crystal  symmetry  theory  effective hole mass parallel to the ab plane [m_0]  hole effective mass along the c axis [m_0]
InTiTaO6  P-31c  DFT-r2SCAN  4.9  0.94
PaOCl  R-3m  r2SCAN+rVV10  11  7.5